DFT results

We ran N12 on kotulskite (PdTe) in P6₃/mmc, No. 194 (+1% biaxial strain in the (0001) plane) (remark: without LO-TO splitting) and found that its highest Γ-point phonon frequency is 193 cm⁻¹.

We ran r2SCAN on GeRuTi in P6̄m2, No. 187 and found that its formation energy per atom is -0.5 eV per atom.

When CaGeI₄ in C2/m, No. 12 is calculated with rVV10, the mean atomic volume is 38 Å3/atom.

When O₃SnSr in Cmcm, No. 63 (+0.8% uniaxial strain along [100]) is calculated with PBEsol, the strain-induced change in total energy is 0.755 meV/atom and the σ_uniaxial (tensile > 0) is 2.292 GPa.

We ran r2SCAN+rVV10 on H₂TeTi in R3̄m, No. 166 (on the lattice of HfTeH2) and found that its computed energy gap is 0.0 eV.

We ran r2SCAN on CdF₂I₂Rb₂ in I4/mmm, No. 139 and found that its computed energy gap is 3.1 eV.

When ordered Hf₀.₅Zr₀.₅Au₂CuZn₂ in C2/m, No. 12 is calculated with MS1 (remark: doubtful: it includes the strain energy of another functional's geometry), the formation energy per atom is -0.4 eV per atom.

When AsS₂Te in P1, No. 1 is calculated with PET-OMat-S+D3(BJ) (machine-learned potential), the Hill shear modulus is 11.84 GPa, the E_VRH is 27.23 GPa, the Poisson's ratio (Voigt–Reuss–Hill average) is 0.150, the aggregate compressional wave velocity VP is 2.575 km s⁻¹, the polycrystalline transverse sound velocity is 1.653 km s⁻¹ and the θD from elastic constants is 183.5 K.

When GeMn₂ in P6₃/mmc, No. 194 is calculated with WC, the density of states within about 0.2 eV of the Fermi energy is 0.938 states/eV per atom, the spin polarization near the Fermi level is -29.64 % and the largest on-site spin moment is 2.602 Bohr magnetons.

We ran MACE-MPA-0+D3(BJ) (machine-learned potential) on AlBiCdS in R3m, No. 160 and found that its formation energy per atom is -0.3 eV per atom.

When InNiY in P6̄2m, No. 189 is calculated with r2SCAN, the mean atomic volume is 20 Å3/atom.

When HfIn₄Ta in P4/mmm, No. 123 is calculated with MACE-MPA-0 (machine-learned potential), the mean atomic volume is 22 Å3/atom.

We ran PBEsol on CN₂Nb₃ in P6̄2m, No. 189 and found that its density of states within about 0.2 eV of the Fermi energy is 0.425 states/eV per atom, its Hill shear modulus is 197.3 GPa, its E_VRH is 491.1 GPa, its second-order elastic constant C11 is 556.9 GPa, its second-order elastic constant C12 is 216.1 GPa and its second-order elastic constant C13 is 135.2 GPa.

When SrSn2TeS2 in C2 is calculated with r2SCAN, the ω_max(Γ) of the simulation cell is 212.7 cm⁻¹.

When Al₄GeIr₅ in P4/mmm, No. 123 (-2% uniaxial strain along [110]) is calculated with r2SCAN, the density of states within about 0.2 eV of the Fermi energy is 0.271 states/eV per atom.

We ran HSE06 on Al₃GaN₃P in Cm, No. 8 (+1.5% biaxial strain in the (010) plane) and found that its mean atomic volume is 13 Å3/atom.

When Al₄AsN₃ in Pmm2, No. 25 (on the lattice of Ga4N3As) is calculated with LDA, the density of states within about 0.2 eV of the Fermi energy is 0.100 states/eV per atom.

When BaBi₂S₄ in R3̄m, No. 166 (on the lattice of SrBi2S4) is calculated with r2SCAN+rVV10, the computed minimum direct band gap is 1.199 eV.

When CoIr3Sb4Te4 in R3 (-2.4% biaxial strain in the (0001) plane) is calculated with HSE06, the computed energy gap is 1.0 eV.

We ran r2SCAN on FeNb₂ in P3̄m1, No. 164 (on the lattice of Nb2Ru) and found that its density of states within about 0.2 eV of the Fermi energy is 0.940 states/eV per atom, its spin polarization near the Fermi level is 8.57 % and its largest on-site spin moment is 2.362 Bohr magnetons.

When O₆PbSc₂Sn in R3, No. 146 is calculated with PBEsol, the average electron effective mass is 0.75 m0.

We ran HSE06 on ordered Mg₀.₅Hg₀.₅S₀.₇₅Te₀.₂₅ in Cmmm, No. 65 and found that its density of states within about 0.2 eV of the Fermi energy is 0.139 states/eV per atom, its Hill shear modulus is 30.78 GPa, its E_VRH is 80.59 GPa, its Poisson's ratio (Voigt–Reuss–Hill average) is 0.309, its aggregate compressional wave velocity VP is 4.146 km s⁻¹ and its polycrystalline transverse sound velocity is 2.179 km s⁻¹.

When InPdPt in C2/m, No. 12 (+3.6% shear strain between [010] and [001]) is calculated with PBEsol, the density of states within about 0.2 eV of the Fermi energy is 0.334 states/eV per atom, the strain-induced change in total energy is 4.412 meV/atom and the σ_shear is 2.441 GPa.

We ran HSE06 on ordered Al₀.₂₅In₀.₇₅OF in P3m1, No. 156 and found that its computed energy gap is 3.3 eV.